Relaxed structures from a DFT study of cleavage through a sheet of Ag on Cu sites in the (111) plane of Cu (Fm-3m); 6.03 Ag per nm² or 1 per 3 primitive cells of the plane, neutral cell, cut between atomic planes 2.06 Å apart

They can include metastable forms, forms that only their symmetry keeps from distorting, and reference structures, such as a clean host or a free molecule. Many lattices were held, and may come from another functional. Learned potentials proposed many of the starting structures, and made any amorphous part.

A slab (1 Ag and 20 Cu atoms), relaxed in r2SCAN with the first 3 atoms held:
21
Lattice="3.7901 -2.1882 0 3.7901 2.1882 0 0 0 24.9" pbc="T T F"
Cu 2.527 -1.458 12.439
Cu 1.264 0.73 12.439
Cu 3.791 0.73 12.439
Cu 2.527 -1.458 6.288
Cu 1.264 0.73 6.289
Cu 3.791 0.73 6.288
Cu 1.264 -0.729 8.331
Cu 3.791 -0.728 8.331
Cu 2.528 1.46 8.331
Cu 0.001 0.001 10.381
Cu 2.527 0.001 10.381
Cu 5.054 0.001 10.381
Cu 1.264 -0.729 14.494
Cu 3.791 -0.728 14.494
Cu 2.528 1.46 14.494
Cu 0.007 0.005 16.544
Cu 2.521 0.005 16.544
Cu 5.054 -0.006 16.544
Cu 2.527 -1.458 18.569
Cu 3.791 0.73 18.569
Ag 1.264 0.73 18.973

A periodic cell of the crystal with a sheet of the guest (AgCu20), relaxed in r2SCAN with its height free:
{"group": "C2/m", "cell": {"a": 4.376, "b": 7.58, "c": 14.724, "beta": 95.69}, "sites": [["Ag", "2c", 0, 0, 0.5], ["Cu", "4h", 0, 0.3333, 0.5], ["Cu", "4i", 0.0708, 0.5, 0.2112], ["Cu", "4i", 0.1432, 0, 0.9296], ["Cu", "4i", 0.2103, 0.5, 0.6482], ["Cu", "8j", 0.0701, 0.1665, 0.2112], ["Cu", "8j", 0.1432, 0.3333, 0.9296], ["Cu", "8j", 0.2189, 0.1696, 0.6482]]}
